Computed values

## Mg2ZnSi, slab model of the (010) surface, ~8 Å thick, indexed on the ordered crystal's axes
OFR2 results
density of states within about 0.2 eV of the Fermi energy: 0.452 states/eV per atom

## Nb5VW4 [P4/mmm], (101)-oriented surface, 12.5 Å thin film
rev-vdW-DF2 results
density of states within about 0.2 eV of the Fermi energy: 1.017 states/eV per atom

## PdAg2 [Pnma], (100)-oriented surface, 11.5 Å thin film
GGA-PBEsol results
density of states within about 0.2 eV of the Fermi energy: 0.316 states/eV per atom

## Ti5Cu [Cmmm]
HSE results
density of states within about 0.2 eV of the Fermi energy: 0.806 states/eV per atom